Computed values

Within r2SCAN, Zr(Hf) in Hf2Ge [I4/mcm] (doped with 25% zirconium) is found to have a unit-cell parameter a of 6.616 angstrom, a c-axis length of 5.298 angstrom, an average bond length at the dopant site (15 nearest neighbors) of 3.211 angstrom and a relative change in mean atomic volume of 1.214 %.

Within PBE, a (110)-oriented Zr2OsCu surface [P4/mmm] (6.9-Å-thick slab) is found to have a surface energy σ of 1.61 J m⁻².

AgIr [P4/mmm] was studied in r2SCAN (remark: doubtful), where its net magnetization equals 0.48 μB per atom.

a (001)-oriented SnGeO4 surface [P-421m] (6.1-Å-thick slab) was studied in PBE0@PBE, where its calculated Eg^dir equals 3.841 eV.